Simulation summary

Crystal & Case & Theory & Theoretical widest DOS gap near the Fermi level EF [eV] & Theoretical gap between the highest occupied and lowest unoccupied levels [eV] & Total spin moment ms of the cell [μ_B] & Largest local spin magnetic moment μ_spin [μ_B] & lab value \\
\hline
3C-SiC & Cd-for-Si substitution, site fraction 1/27 & HSE06 & 0.803 & 0.000 & 2 & 0.207 & undoped SiC (3C, F-43m): band gap 2.36 eV (298 K) \\